First-principles data

| formula | system | method | E_vac − EF [eV] |
|---|---|---|---|
| ZrMgSb | film with its surfaces parallel to the (100) planes, thickness: approx. 11 Å, indexing: ordered cell, substitution: Cd for outermost Mg | r2SCAN meta-GGA | 4.11 |